| Formula | Space group | Method | Remark | Result |
|---|---|---|---|---|
| MgHfFe2Si2H2 | P4mm | PBEsol | the magnetic order is undecided | largest atomic magnetic moment 0.99 Bohr magnetons; magnetization 0.27 T; magnitude of the spin polarisation P at the Fermi energy 52 %; energy by which FM order is favored over the best competing order 0.0 meV per magnetic atom |
| TiNb2Fe4Al | No. 123 | PBEsol | the magnetic order is undecided | largest atomic magnetic moment 0.36 Bohr magnetons; magnetization 0.00 T; magnitude of the spin polarisation P at the Fermi energy 0.00 %; energy by which FM order is favored over the best competing order -1 meV per magnetic atom |
| Fe2Ni2PdAs4 | Pmn21 | r2SCAN+rVV10 | - | largest atomic magnetic moment 2.17 Bohr magnetons; magnetization 0.01 T; magnitude of the spin polarisation P at the Fermi energy 1 %; energy by which FM order is favored over the best competing order -99 meV per magnetic atom |
| Mn2IrAl | P1 | r²SCAN | - | largest atomic magnetic moment 3.87 Bohr magnetons; magnetization 0.00 T; magnitude of the spin polarisation P at the Fermi energy 0.00 %; energy by which FM order is favored over the best competing order -147 meV per magnetic atom |
| Fe4Pt2CuGa | No. 139 | r²SCAN | - | largest atomic magnetic moment 3.01 Bohr magnetons; magnetization 1.34 T; magnitude of the spin polarisation P at the Fermi energy 49 %; energy by which FM order is favored over the best competing order 51 meV per magnetic atom |
| Na6NiO4 | No. 36 | r2SCAN+U | the magnetic order is undecided | largest atomic magnetic moment 1.60 Bohr magnetons; magnetization 0.16 T; energy by which FM order is favored over the best competing order 0.0 meV per magnetic atom |
| Sc4ZrN2 | No. 156 | r²SCAN | the magnetic order is undecided | largest atomic magnetic moment 0.13 Bohr magnetons; magnetization 0.02 T; magnitude of the spin polarisation P at the Fermi energy 10 %; energy by which FM order is favored over the best competing order 0.0 meV per magnetic atom |
| Zr2Ta8Mn9 | No. 139 | r²SCAN | - | largest atomic magnetic moment 3.22 Bohr magnetons; magnetization 0.00 T; magnitude of the spin polarisation P at the Fermi energy 0.00 %; energy by which FM order is favored over the best competing order -24 meV per magnetic atom |
| Ga2TiO2 | No. 13 | r²SCAN | the magnetic order is undecided | largest atomic magnetic moment 0.07 Bohr magnetons; magnetization 0.01 T; magnitude of the spin polarisation P at the Fermi energy 41 %; energy by which FM order is favored over the best competing order 1 meV per magnetic atom |
| CrNi2Ir | No. 139 | r²SCAN | - | largest atomic magnetic moment 2.43 Bohr magnetons; magnetization 0.00 T; magnitude of the spin polarisation P at the Fermi energy 0.00 %; energy by which FM order is favored over the best competing order -10 meV per magnetic atom |
| Co4Ni4Pd | No. 139 | r²SCAN | - | largest atomic magnetic moment 2.01 Bohr magnetons; magnetization 1.24 T; magnitude of the spin polarisation P at the Fermi energy 68 %; energy by which FM order is favored over the best competing order 87 meV per magnetic atom |
| CoMn2S3 | No. 9 | r2SCAN+rVV10 | - | largest atomic magnetic moment 4.07 Bohr magnetons; magnetization 0.00 T; energy by which FM order is favored over the best competing order -230 meV per magnetic atom |